{"formula": "regular As-As bond with added 2 H near the interface of Al2O3 on As-terminated In0.5Ga0.5As(001)", "case": "1.2 Å into the In0.5Ga0.5As from interface 1, the upper As-terminated (001) face of In0.5Ga0.5As against Al2O3", "xc": "TASK", "remark": "one site in one model; includes a wider rearrangement of the stack; the same calculation in HSE06 missed its lab check", "trap energy ET − EV for the +2/0 transition, with respect to the In0.5Ga0.5As valence band [eV]": 0.23}